DFT results

[r2SCAN] interstitial Cr solute atom in hydrogen-containing amorphous silicon nitride (SiN:H, 20% H), charge +3 e, most stable site in each amorphous cell, cell-averaged (remark: the glass is a bond-switching model; the guest binds to a flaw of the glass in some cells): Bader partial charge of chromium = 1.59 e, net spin moment = 3 μ_B
[r2SCAN] HfB₂ [No. 191], vacancy-assisted chromium migration, substituting for Hf, as a complex with a vacant Hf site: Bader charge on Cr in the most stable configuration = 1.09 e, magnetic moment of the chromium atom in the minimum-energy configuration = 2.20 μ_B, defect-induced volume change upon relaxation, lowest-energy state = -7.9 Å3, shortest Cr-B distance in the lowest-energy state = 2.43 Å, shortest Cr-Hf distance in the lowest-energy state = 3.07 Å